{"formula": "SnSi3(11-20) slab", "sg": "R3m", "case": "6.1 Å thick hydrogen-passivated film", "xc": "HSE", "electron affinity [eV]": 3.1}